When a free-standing (111) slab of monoclinic (P21/c) Hf₀.₅Zr₀.₅O₂ with 5 cation layers (Hf and Zr in alternate planes, with 1 H2O taken up on each face per 49 Å² cell) is calculated with PBEsol on r2SCAN+rVV10 geometries (remark: the same calculation in r2SCAN+rVV10 missed its lab check), the surface energy σ (mean of both faces, relative to the crystal and free H2O at 0 K) is 0.80 J/m² and the adsorption energy per H₂O relative to the bare film (negative if favorable) is -1.643 eV.
When a free-standing (110) film of 8 cation layers cut from tetragonal (P42/nmc) HfO2 (indexed on a 3.6 × 3.6 × 5.2 Å cell, in-plane lattice relaxed, with areas as cut, bare) is calculated with one-shot HSE06 on r2SCAN+rVV10 orbitals and geometries (remark: not checked against measurements), the surface energy σ (mean of both faces) is 1.65 J/m², the energy difference E − Em (m: bulk monoclinic P21/c phase) is 490.9 meV per cation and the parent bulk phase energy with the monoclinic (P21/c) bulk set to zero is 155.5 meV per cation.
We ran PBEsol on r2SCAN+rVV10 geometries on a T-phase (P42/nmc) ZrO₂ (100) film with 12 layers of metal ions and vacuum on both sides (indexed on a 3.6 × 3.6 × 5.2 Å cell, bare) (remark: not checked against measurements) and found that its surface energy σ (mean of both faces) is 1.26 J/m², its energy difference E − Em (m: bulk monoclinic P21/c phase) is 324.5 meV per cation, its parent bulk phase energy with the monoclinic (P21/c) bulk set to zero is 78.7 meV per cation and its abs(E_vac(top face) − E_vac(bottom face)) is 0.01 eV.